Computed values

optB88-vdW//rev-vdW-DF2 run on decomposition step of surface-bound cyclic C(CHCH)CHCHCHCHCH to cyclic C(CHC)CHCHCHCHCH plus adsorbed H on Ru(10-15) (remark: not checked against measurements) finished: reaction energy at infinite separation of the adsorbed species = -0.43 eV
DFT (PBEsol) run on a single Cu adatom on bare α-Al2O3(0001) (remark: the same calculation in r2SCAN+rVV10 missed its lab check on barriers) finished: Ed (hopping, easiest direction) = 0.229 eV